DFT results

monoclinic P21/c ZrO2 with 3.12% cation-site Be doping and 1.56% of O sites vacant for charge compensation, clamped to the polar phase's (001) plane at 0% biaxial strain, in its own lowest orientation, one quasi-random Zr31BeO63 cell by DFT-r2SCAN (remark: not checked against measurements) -> shortest edge length of the pseudo-cubic unit cell 5.089 angstrom, median of the three pseudocubic lattice parameters 5.286 angstrom, maximum pseudocubic lattice parameter 5.308 angstrom